Calculated properties

Within DFT (r2SCAN), a (2 0 1)-oriented CoHfGe surface (Pnma) is found to have a surface energy of 2.16 J/m2.